Computed values

Within GGA-PBEsol, MgTl2SiSe4 (I-42m, #121) is found to have a formation enthalpy of -0.64 eV atom⁻¹.

α-iron(III) fluoride was studied in LAK (remark: not the ground state; doubtful: it includes the strain energy of another functional's geometry), where its formation enthalpy equals -2.78 eV atom⁻¹. Experimentally, it has a formation enthalpy of -1042.3 kJ/mol (298 K).

AgGaSnSe4 (I-4) was studied in r²SCAN, where its formation enthalpy equals -0.49 eV atom⁻¹.

Cu2Sn2AsBiSb2 (C2, #5) was studied in AM05 (remark: doubtful: it includes the strain energy of another functional's geometry), where its formation enthalpy equals 0.10 eV atom⁻¹.

Within GGA-PBEsol, manganese nickel nitride (P-4m2, #115) is found to have a formation enthalpy of -0.26 eV atom⁻¹.

Within LDA, Sr3Ta2O8 (R-3m, #166) is found to have a formation enthalpy of -3.48 eV atom⁻¹.

Within GAM, TaW2MoCo2 (Fmm2, #42) is found to have a formation enthalpy of 0.08 eV atom⁻¹.

IrAl7 (Pmmm, #47) was studied in HSE, where its formation enthalpy equals -0.29 eV atom⁻¹.

BaCuAl2 (R-3m) was studied in PET-OMat-S (machine-learned potential), where its formation enthalpy equals -0.22 eV atom⁻¹.

SrBiAsO6 (P312) was studied in LAK, where its formation enthalpy equals -1.73 eV atom⁻¹.

Within MACE-MPA-0 (machine-learned potential), La3AsP (C2/m) is found to have a formation enthalpy of -1.21 eV atom⁻¹.

KAgTl2O2 (Cm, #8) was studied in HSE, where its formation enthalpy equals -0.56 eV atom⁻¹.